DFT results

| Compound | Space group | System | Theory | Remark | Result |
|---|---|---|---|---|---|
| amorphous 1:4:1 indium-gallium-zinc oxide | - | Ga atom (neighbours O at 1.88, 1.92, 1.93 and 2.32 Å; H at 1.53 Å; nearest metal Ga at 3.08 Å; 1.53 Å from the defect) at an O vacancy holding one H (charge -1; as H on metal; the missing O was bonded to 1 In and 2 Ga; nearest metals Ga at 1.7 Å, In at 1.8 Å, Ga at 2.3 Å, Ga at 3.2 Å and Ga at 3.3 Å) | HSE06 ΔSCF on r²SCAN geometries | not checked against measurements; a learned potential made the glass; metals trap two of the electrons, and in HSE06 such forms are almost never as stable as charge +1; without the cell's charged background, about 0.2 eV higher per unit of positive charge | Ga 2p BE shift vs. mean Ga BE of the defect-free film -0.54 eV |
| atomic H adsorbed on bare GaAs(110) | - | coverage 0.74 per nm² | r²SCAN+rVV10 | this method missed its lab check | adsorption energy E_ads (negative = exothermic) -1.66 eV; E_ads (vs. ½ H₂) 0.68 eV |
| the aqueous oxidation of the Si-C bond of Si(OSiH3)3-CH3 (a cluster model of a low-k organosilicate) by peracetic acid | - | 3 further explicit waters, etchant at 1 mol/L, multistep oxidation | ωB97M-V/SMD//B3LYP-D4 | this method missed its lab check | electronic energy of the reactant complex relative to the isolated reactants -39.1 kJ/mol; TS1 electronic energy relative to infinitely separated reactants (Si-O bond forming, 3 H transfers) 26.9 kJ/mol; electronic energy of the intermediate (IM, adduct) relative to the separated-reactant asymptote 21.5 kJ/mol; ΔE_elec of the product complex vs. separated reactants -385.4 kJ/mol |
| clean anatase TiO₂(101) surface | - | ordered monolayer of the sulfonic acid C18H38O3S (R-SO3H → RSO3* + H*, R = octadecyl, H* on a surface anion), 5.17 molecules per nm², 2 per cell | r²SCAN+rVV10 on rev-vdW-DF2 geometries | not checked against measurements | energy change per molecule on reaction of the gas with the uncoated surface (negative if energy is released) -3.11 eV |
| gas-phase ion-pair formation e⁻ + InMe2(NMe2) → InMe2⁺ + NMe2⁻ + e⁻ | - | - | r²SCAN-D4//ωB97X-D3(BJ) | not checked against measurements | thermodynamic energy threshold E_thr at 0 K 7.92 eV |
| Zr₃Al | Pm-3m | Al self-interstitial | r2SCAN | not checked against measurements | effective formation energy at 300 °C and exact stoichiometry 3.84 eV |
| the reaction SiBrCl* → SiBr* + Cl* on Si-terminated C49-TiSi2(021) (axes a < c < b) | - | - | rev-vdW-DF2 | this method missed its lab check | activation energy from the adsorbed reactant 0.40 eV |
| clean (110) facet of Mo | - | (dimethylamino)trimethylsilane adsorbed, 1.12 nm² cell | optB88-vdW//r²SCAN+rVV10 | not checked against measurements | molecular E_ads, negative for exothermic adsorption -1.15 eV |
| Ga-substituted wurtzite Al₀.₇₅Sc₀.₂₅N (16.7% cation-site substitution) | - | (0001) film at +1% biaxial strain, one quasi-random Al28Sc12Ga8N48 cell, single domain | PBEsol | not checked against measurements | e33 piezoelectric coefficient 2.41 C m⁻²; e31 piezoelectric coefficient -0.65 C m⁻²; e15 piezoelectric coefficient -0.23 C m⁻²; piezoelectric stress constant e31,f of a clamped thin film -2.02 C m⁻² |
| Hf(OMe)4 adsorbed on TiN(111), with a full layer of NH in the places of the next N | - | coverage 1.08 per nm², intact | vdW-DF2 | an idealized termination | shortest bond from adsorbate Hf to surface N 2.25 Å |
| GaN(0001), with three F for every four top Ga atoms | - | reaction Ga* + F* + HCl(g) → GaCl* + HF(g) at a top Ga atom (originally bonded to 3 N and 3 F), 1.40 nm² cell | rev-vdW-DF2//r²SCAN+rVV10 | not checked against measurements; the polar slab has an unscreened field | energy of reaction for ligand uptake -0.47 eV |
| wurtzite GaN with Yb on 33.3% of the cation sites | - | stress-free, one quasi-random Ga32Yb16N48 cell, uniform polarization reversal through the layered hexagonal structure | HSE06 on r²SCAN+rVV10 geometries | 4f levels left out | theoretical energy gap (at the transition state) 2.25 eV |
| indium arsenide | F-43m | undissociated screw dislocation, Burgers vector 1/2⟨110⟩, line along ⟨110⟩, lowest core structure found, dipole array with cores 21 Å apart | r2SCAN | not checked against measurements; a filled level lies in the conduction band, which a lone core would probably empty; a split core, whose energy depends on the cell; the lowest core is split in two, so its energy depends on the cell | E_c at r_0 = b 0.315 eV/Å; E/L (core + elastic) 0.589 eV/Å |
| gallium phosphide | - | P-site O | HSE06 | - | shortest O–Ga bond length, q = +1 2.03 Å; Δr(O) from the lattice site, q = +1 0.37 Å; shortest O–Ga bond length, q = 0 2.11 Å; Δr(O) from the lattice site, q = 0 0.07 Å; shortest O–Ga bond length, q = -1 2.07 Å; Δr(O) from the lattice site, q = -1 0.11 Å |
| reaction Ta((CH3)3CN)(N(CH3)2)3* → Ta(N(CH3)2)3* + (CH3)3CN* on Al-terminated Al3Ta(110) | - | - | harmonic transition-state theory on RPBE//rev-vdW-DF2 | the reactant is unbound in this method, so this means little | log10 of the rate constant of the forward reaction in s⁻¹ at 200 °C -3.8; log10 of the rate constant of the forward reaction in s⁻¹ at 300 °C -0.9; log10 of the rate constant of the forward reaction in s⁻¹ at 400 °C 1.1 |
| amorphous HfO2 with 6.7 OH per nm² | - | tetrakis(tert-butoxo)hafnium adsorbed on a full inhibitor layer of aniline (bound by aniline + OH* → C6H6N* + H2O; 4.2 per nm²), 1.19 nm² cell | transition-state theory on ωB97M-V//r²SCAN+rVV10 | not checked against measurements; crowded by its periodic images; one patch of a glass that a learned potential made; with estimated vibrations | Arrhenius E_des for intact molecular desorption at 250 °C 1.09 eV; lg(k_des/s⁻¹), molecular desorption, T = 150 °C 7.8; lg(k_des/s⁻¹), molecular desorption, T = 250 °C 10.3; lg(k_des/s⁻¹), molecular desorption, T = 350 °C 12.0 |